{"formula": "V_O + H near the interface of a-Al2O3 on a-SiO2", "case": "1.7 Å into the amorphous SiO2 from interface 1", "xc": "DFT (r2SCAN)", "remark": "one site in one model; the passivant doesn't stay bonded at the defect; the same calculation in HSE06 missed its lab check", "trap energy ET − EV for the +3/+1 transition, with respect to the a-Al2O3 valence band [eV]": 0.91}
{"formula": "interstitial H atom close to the interface of a-Al2O3 with bixbyite-type In2O3(001)", "case": "2.6 Å into the bixbyite In2O3 from interface 2, bonded to 1 O at charge +1, bonded to 1 In at charge -1", "xc": "hybrid DFT (HSE06)", "remark": "one site in one model; one charge is only metastable; this method missed its lab check", "trap energy ET − EV for the +1/-1 transition, with respect to the a-Al2O3 valence band [eV]": 3.37, "trap level (+1/-1) below EC of a-Al2O3 [eV]": 2.07}